Calculated properties

When tetragonal Ta4MoS2 (I4/mmm) is calculated with r2SCAN+rVV10, the formation energy is -0.62 eV/atom. When orthorhombic Ba16HgPt7O24 (Cmmm) is calculated with hybrid DFT (HSE06), the formation energy is -2.02 eV/atom. When monoclinic OsPt2Sb2As2Te2 (P21) is calculated with r2SCAN+rVV10, the formation energy is -0.40 eV/atom. We ran hybrid DFT (HSE06) on monoclinic KBa2ReO6 (P21/c) and found that its theoretical band gap is 3.51 eV. When triclinic Na8Mg9Al6SiP16 (P1) is calculated with DFT (r2SCAN), the bulk modulus is 45 GPa. We ran DFT (r2SCAN) on cubic IrSn2 (Fm-3m) and found that its density is 11.04 g/cm³, its energy above competing phases is -45 meV/atom, its cohesive energy is 4.81 eV/atom and its states at Fermi level is 0.41 per eV per atom. When orthorhombic Ti21W2O48 (Amm2) is calculated with r2SCAN+U, the magnetic moment is 0.00 μB/atom. We ran r2SCAN+rVV10 on triclinic Sr4YBi2AlO12 (P-1) and found that its formation energy is -2.62 eV/atom.